compound; space group; method; D(E) averaged from about 0.2 eV below to about 0.2 eV above E_F [states/eV per atom]; average Fermi velocity [10⁵ m/s]; spin polarization ratio near the Fermi energy [%]; maximum local spin moment [Bohr magnetons]; orbital magnetic moment of the most magnetic element [Bohr magnetons]
MnNiS2; R-3m, No. 166; GGA-PBEsol; 0.903; 2.100; -8.94; 1.952; 0.004